DFT results

With r2SCAN+rVV10//rev-vdW-DF2, we obtain for the AlH₂(acac) surface species on the (110) facet of Mo (acac: acetylacetonate) (remark: the same calculation in rev-vdW-DF2 missed its lab check; some starts fell apart, so it may be short-lived) an E_ads (negative if bound) of -3.93 eV and a reaction energy to form it from solid aluminum and gaseous CH₄, H₂O and H₂ of 0.99 eV.
With r²SCAN, we obtain for a Zn atom (bonded to 4 O; 2.89 Å from the defect) at an O vacancy holding one H (charge -1; as H on metal; the missing O was bonded to 1 Ga and 2 Zn; nearest metals Zn at 1.9 Å, Ga at 2.0 Å, Zn at 2.1 Å, Ga at 2.6 Å and Zn at 2.9 Å) in InGaZnO₄ in the amorphous phase (remark: not checked against measurements; a learned potential made the glass; metals trap two of the electrons, and in HSE06 such forms are almost never as stable as charge +1; includes a lasting rearrangement of the glass; without the cell's charged background, about 0.2 eV higher per unit of positive charge; with the core hole its sign may differ) an initial-state contribution to the Zn 1s binding energy shift from the average over Zn atoms in the defect-free film of -0.35 eV and a Zn 1s binding energy shift in the initial-state approximation, relative to the same atom without the defect of 0.04 eV.
Calculations on a single S adatom per surface supercell on Al-terminated θ-phase CuAl₂(110) (cut with its top layer 1.35 Å above the next (Al) layer, termination variant 1, 163 Å² surface cell) with r2SCAN + Boltzmann transport (remark: this method missed its lab check on pure metals) yield a surface diffuseness 1 − p (0 = fully specular) of 0.508, a thickness-normalized surface resistivity contribution, Δρ·t per surface, thick film, current-direction average of 6.65 μΩ cm nm, a thickness-normalized surface resistivity contribution, Δρ·t per surface, thick film, [001] current direction of 5.77 μΩ cm nm, a thickness-normalized surface resistivity contribution, Δρ·t per surface, thick film, [11̄0] current direction of 7.55 μΩ cm nm, a defect cross-section for diffuse scattering of 19.9 Å² and a ρt (defective) − ρt (clean), scaled to an areal defect density of 1 nm⁻² of 2.61 μΩ cm nm.
With harmonic transition-state theory on optB88-vdW//rev-vdW-DF2, we obtain for the reaction Ru(Cp)* + O* → Ru* + cyclo[CH(O)CHCHCHCH]* on Ru(10-15) (remark: the same calculation in rev-vdW-DF2 missed its lab check on barriers; the saddle is only one stage's, and another may be higher; the barrier may be far too high, as the path may not begin at the reactant's lowest pose; DFT didn't follow the whole path) a log10 of the forward rate constant in s⁻¹ at 200 °C, per site at unit coverages of -12.0, a log10 of the forward rate constant in s⁻¹ at 300 °C, per site at unit coverages of -7.6, a log10 of the forward rate constant in s⁻¹ at 400 °C, per site at unit coverages of -4.6 and a lg(k_rev/s⁻¹) at 300 °C, site-normalised, unit coverages of 8.0.
With rev-vdW-DF2//r2SCAN+rVV10, we obtain for the removal of one surface atom as GeCl2(g) on bare buckled-dimer Ge(100), p(2×2) cell, following HCl adsorption to 3.1 × 10¹⁴ molecules cm⁻² (A = 1.28 nm² per surface cell) (remark: not checked against measurements; an upper bound; its electronic state is in doubt) a ΔE_rem (minimum over sites found, any ligands supplied by the surface) of 3.63 eV.
Calculations on the etch step *Ni + *F → NiF(g) (the Ni is an adatom, and takes F from the terrace) on NiAl(110) with 1.1 F per nm² on the terrace (A = 0.92 nm² per surface cell) with rev-vdW-DF2//r2SCAN+rVV10 (remark: not checked against measurements; another form of the site takes a further ligand with no barrier; the open-shell product is less sure) yield a reaction energy to the separated products of 4.02 eV.
Calculations on the aqueous oxidation of the Ge-Ge bond of GeH2(GeH3)-GeH3 (a cluster model of germanium) by H2O2 with H3O⁺ (3 further explicit waters, etchant at 1 mol/L, its parts already together, one-step oxidation) with ωB97M-V/C-PCM//B3LYP-D4 (remark: this method missed its lab check; probably too high, as this functional overestimates saddles with a long O-O bond; ωB97M-V's barriers for Ge and SiGe are far above those from measured etch rates) yield an effective activation Gibbs energy at 25 °C (maximum rise above the lowest preceding minimum, reactants included) of 143.4 kJ/mol and a log10 of the per-bond transition state theory rate in s⁻¹ at 25 °C with 1 M preformed etchant complex of -12.3.
Calculations on RuH(PF₃)₄(ads) on RuAl(100) with Al termination with r2SCAN+rVV10//rev-vdW-DF2 (remark: the same calculation in rev-vdW-DF2 missed its lab check; some starts fell apart, so it may be short-lived) yield a reaction energy to form it from solid ruthenium and gaseous HF, PH₃ and H₂ of -10.21 eV.
With binary-encounter-Bethe (BEB) theory on Hartree-Fock orbitals with an ωB97M-V threshold, we obtain for gaseous W(CO)4(N2) (name: tetracarbonyl(dinitrogen)tungsten) (remark: not checked against measurements; its ionization threshold is unsure; Hartree-Fock's electronic state may differ from DFT's) a 8 eV total electron ionisation (EI) cross-section of 0.0533 Å², a 10 eV total electron ionisation (EI) cross-section of 1.13 Å², a 12 eV total electron ionisation (EI) cross-section of 2.22 Å², a 15 eV total electron ionisation (EI) cross-section of 3.56 Å², a 20 eV total electron ionisation (EI) cross-section of 6.13 Å² and a 30 eV total electron ionisation (EI) cross-section of 11.7 Å².
Calculations on Ga-site Ge in hexagonal GaN with r²SCAN yield a Q_Bader(Ge), q = +1 of 2.07 e.
With one-shot HSE06 on r2SCAN+rVV10 orbitals and geometries, we obtain for a freestanding (110)-oriented HfO₂ thin film 8 cation layers thick, cut from the ferroelectric orthorhombic Pca2_1 phase (without surface passivation, polar axis along [001]) (remark: not checked against measurements; the k-mesh can miss a band edge) an E_vac − E_VBM averaged over both surfaces of 6.61 eV, an electron affinity averaged over both surfaces of 1.38 eV and a computed band gap (counting any surface states) of 5.22 eV.
Calculations on B on Al's site next to a vacancy of Al in wurtzite AlN (space group P63mc) (charge -2, spin 1/2, about C1 symmetry) with r2SCAN on HSE06 geometries yield a sum of Al atomic spin populations of 0.01 electrons, a sum of B atomic spin populations of -0.02 electrons and a sum of N atomic spin populations of 1.01 electrons.